1. Ba2HfZrSe6 in P-3m1: r2SCAN meta-GGA calculated E_gap 0.0 eV
2. α-quartz SiO2 in P3121: r2SCAN meta-GGA calculated E_gap 6.6 eV; vs experiment: band gap = 8.9 eV (hexagonal, direct)
3. cubic F2Pb: HSE06+SOC calculated E_gap 5.4 eV; vs experiment: band gap = 5.0 eV (CaF2 type, approximate)
4. AuI in P4_2/ncm, +1.5% biaxial strain in the (001) plane: PBE+D3(BJ) calculated E_gap 1.4 eV
5. Y2Te2S in R-3m: r2SCAN+rVV10 calculated E_gap 0.8 eV
6. ordered Sn0.25Si0.75O2 in C2/m: r2SCAN meta-GGA calculated E_gap 4.3 eV
7. Br6CaMg2, isolated sheet: PBEsol+D3 calculated E_gap 4.7 eV
8. Co9Ta2W in R3m, +0.75% uniaxial strain along [0001]: WC calculated E_gap 0.0 eV
9. AsMnV in P4/nmm, +2.25% biaxial strain in the (100) plane: DFT (PBEsol) calculated E_gap 0.0 eV
10. ordered Ga0.5Al0.5As in P3m1: HSE06@PBE calculated E_gap 1.5 eV
11. Ag2CoMnO4 in I-4m2: DFT (PBEsol) calculated E_gap 0.0 eV
12. Al2LaLuO6 in Fm-3m: r2SCAN meta-GGA calculated E_gap 3.8 eV